DFT results

* TiRh11 (P-3m1): DFT-r2SCAN volume 13.8 Å³ per atom
* Be<sub>2</sub>MgP<sub>2</sub> (No. 164): DFT-HSE06 computed least direct gap 3.50 eV
* CsTl3F4 (P4/nmm), (112) surface: r2SCAN+rVV10 surface energy 0.21 J/m²
* Mg<sub>2</sub>NSn<sub>3</sub>Zr<sub>3</sub> (No. 193): DFT-r2SCAN density 6.54 g/cm³, energy above competing phases 88 meV/atom, cohesive energy 4.57 eV/atom, states at Fermi level 0.51 per eV per atom
* Ti16GdGe15O48 (P1, No. 1): r2SCAN+U+rVV10 (remark: the magnetic order is undecided) largest atomic moment 6.84 μB, magnetisation 0.06 T
* Fe<sub>2</sub>O<sub>14</sub>Sr<sub>6</sub>WZn (No. 5): r2SCAN+U bulk modulus 132 GPa
* BaBe13 (Fm-3c): DFT-r2SCAN volume 10.7 Å³ per atom
* O<sub>47</sub>SSb<sub>16</sub>W<sub>8</sub> (No. 1): HSEsol energy of formation -1.68 eV per atom
* PtSb32O47 (P1): r2SCANh volume 17.3 Å³ per atom
* NaPd<sub>2</sub> (No. 194): DFT-r2SCAN net moment 0.00 μB per atom
* As<sub>2</sub>Te<sub>3</sub> (No. 8): r2SCAN+rVV10 energy of formation 0.04 eV per atom [observed: As2Te3 (C2/m): formation enthalpy = -9 kcal/mol, or -0.0781 eV/atom (298 K)]
* Br<sub>2</sub>Ge<sub>3</sub>I<sub>4</sub> (No. 43), Te atom occupying an I lattice site: r2SCAN+rVV10, against HSE06's band edges dopant acceptor level above the valence-band top 0.47 eV, defect's deepest level, from the nearer band edge 0.47 eV
* Be<sub>7</sub>CdCu<sub>16</sub>Si<sub>7</sub>SnTe<sub>32</sub> (No. 8): HSEsol energy of formation -0.25 eV per atom
* AlGe<sub>2</sub> (No. 141): DFT-r2SCAN shear modulus 24 GPa, Young's modulus 65 GPa
* MgCdZn2S4 (I-4): DFT-r2SCAN computed band gap 2.63 eV
* As<sub>2</sub>CuF<sub>2</sub>GaLa<sub>4</sub> (No. 194): DFT-r2SCAN energy of formation -2.06 eV per atom